Calculated properties

PET-OMat-S (machine-learned potential) gives a neutral Ga vacancy (next to 4 Sb) in Ga3AsSb2 in P3m1 (24-atom cell, from the pure elements) a formation energy E_f of 1.9 eV.
optB86b-vdW predicts that a Ge_i^{0} center in GaSiGe2 in P1 (32-atom cell, from the pure elements) (remark: doubtful: it includes the strain energy of another functional's geometry) has a formation energy E_f of 1.6 eV.
GGA-PBE predicts that a Va_Sn^{0} center in intermetallic Sn3In in Pm-3m (32-atom cell, In-rich) (remark: doubtful) has a formation energy E_f of 0.0 eV.
GGA-PBE gives a Va_S^{0} center in a sheet of tungsten disulfide (36-atom cell, S-rich) a formation energy E_f of 2.8 eV.
MACE-MPA-0+D3(BJ) (machine-learned potential) gives a Va_H^{0} center (site 2 of 2) in H2CdGeO4 in Pm (32-atom cell, from the pure elements) a formation energy E_f of 2.0 eV.
PET-OMat-S (machine-learned potential) predicts that a Va_Y^{0} center in YSc2N3 (yttrium scandium nitride) in C2/m (24-atom cell, from the pure elements) has a formation energy E_f of 8.7 eV.
GGA-PBEsol predicts that a neutral N vacancy (site 4 of 4) in Ti7NbN8 in C2/m (32-atom cell, from the pure elements) has a formation energy E_f of 2.4 eV.
PBE+D3 predicts that a Va_Ba^{0} center in a sheet of barium tetrafluorostannate (24-atom cell, from the pure elements) has a formation energy E_f of 10.7 eV.
PBE+D3(BJ) predicts that a Va_As^{0} center (site 3 of 8) in As4P in Cm (30-atom cell, P-rich) has a formation energy E_f of 1.4 eV.
GGA-PBE gives a Ga_La^{0} center in rhombohedral perovskite lanthanum gallate (30-atom cell, from the pure elements) (remark: doubtful: it includes the strain energy of another functional's geometry) a formation energy E_f of 5.5 eV.
PW91 gives a neutral O vacancy (site 2 of 4) in Hf4Ti2SiGeO16 in P-4m2 (24-atom cell, from the pure elements) (remark: doubtful: it includes the strain energy of another functional's geometry) a formation energy E_f of 6.1 eV.
rev-vdW-DF2 predicts that a Va_Te^{0} center (site 4 of 4) in WMo3Te8 (tungsten molybdenum telluride) in P-6m2 (36-atom cell, from the pure elements) has a formation energy E_f of 2.8 eV.
MACE-MPA-0+D3(BJ) (machine-learned potential) predicts that a Va_O^{0} center in Hg2SiO4 in Fddd (28-atom cell, from the pure elements) has a formation energy E_f of 3.4 eV.
MACE-MPA-0 (machine-learned potential) predicts that a neutral Ge-on-Sn antisite in Sn2GeSiO8 in C2/m (36-atom cell, from the pure elements) has a formation energy E_f of 0.0 eV.
PBE+D3(BJ) gives a Va_S^{0} center (site 3 of 5) in Zn3Mg3S5Se in P3m1 (36-atom cell, from the pure elements) (remark: doubtful: it includes the strain energy of another functional's geometry) a formation energy E_f of 4.5 eV.
GGA-PBEsol predicts that a Va_Mg^{0} center (6-fold site) in Mg3H2Cl4 in I4/mmm (36-atom cell, from the pure elements) has a formation energy E_f of 5.5 eV.
PBE+D3(BJ) predicts that a Ga_Se^{0} center (site 1 of 6) in Ga4Se3S in P3m1 (48-atom cell, from the pure elements) has a formation energy E_f of 3.1 eV.
PET-OMat-S (machine-learned potential) predicts that a Ca_Y^{0} center in Na3CaYSe4 (sodium calcium yttrium selenide) in P-43m (36-atom cell, from the pure elements) has a formation energy E_f of 0.9 eV.
DFT-LDA gives an O_i^{0} center in stannite CZTSe (32-atom cell, from the pure elements) (remark: doubtful: it includes the strain energy of another functional's geometry) a formation energy E_f of -0.5 eV.
GGA-PBE gives a neutral C vacancy (next to 4 Ti and 2 W) in Ti3WC2 in Ima2 (24-atom cell, from the pure elements) a formation energy E_f of 2.3 eV.
GGA-PBE predicts that an As_Nb^{0} center (site 2 of 2) in NbMoAs2 (niobium molybdenum arsenide) in P-3m1 (32-atom cell, from the pure elements) (remark: doubtful: it includes the strain energy of another functional's geometry) has a formation energy E_f of 3.7 eV.
r2SCAN meta-GGA gives a Va_C^{0} center (site 1 of 3) in Zr4WC5 (zirconium tungsten carbide) in R-3m (30-atom cell, from the pure elements) a formation energy E_f of 1.2 eV.
SCAN gives a Cu_i^{0} center in marcasite iron disulfide (24-atom cell, Fe-rich) (remark: doubtful: it includes the strain energy of another functional's geometry) a formation energy E_f of 3.5 eV.
PBE+D4 predicts that a neutral H interstitial in Cd2STe in R3m (28-atom cell, from the pure elements) has a formation energy E_f of 1.2 eV.
r2SCAN meta-GGA gives a neutral Cu interstitial in PtCuAl4 in R-3m (24-atom cell, from the pure elements) a formation energy E_f of -0.2 eV.
GGA-PBEsol gives a Va_Ru^{0} center (site 1 of 2) in TiRu2IrO8 (titanium ruthenium iridium oxide) in Cmm2 (24-atom cell, from the pure elements) (remark: doubtful: it includes the strain energy of another functional's geometry) a formation energy E_f of 3.8 eV.
GGA-PBE predicts that a Mg_Zr^{0} center in MgCu2ZrC2 (magnesium copper zirconium carbide) in P4/mmm (24-atom cell, from the pure elements) has a formation energy E_f of 2.3 eV.
revPBE gives a Va_In^{0} center in ScCu2InO4 (scandium copper indium oxide) in P-3m1 (32-atom cell, from the pure elements) (remark: doubtful: it includes the strain energy of another functional's geometry) a formation energy E_f of 5.6 eV.
PET-MAD-S 1.6 (machine-learned potential) predicts that a Rh_Te^{0} center in rhodium ditelluride in Pa-3 (24-atom cell, Te-rich) has a formation energy E_f of 2.9 eV.
r2SCAN+D3(BJ) predicts that a neutral Ga vacancy in In3GaTe2Se2 in P3m1 (32-atom cell, from the pure elements) has a formation energy E_f of 2.3 eV.
GGA-PBEsol predicts that a Ge_Te^{0} center in alpha-germanium telluride (under -1.6% of biaxial strain in the (0001) plane, 32-atom cell, Te-rich) has a formation energy E_f of 1.4 eV.
GGA-PBE gives a Va_Sc^{0} center in ScInAl2O6 (scandium indium aluminum oxide) in R3 (40-atom cell, from the pure elements) (remark: doubtful: it includes the strain energy of another functional's geometry) a formation energy E_f of 12.6 eV.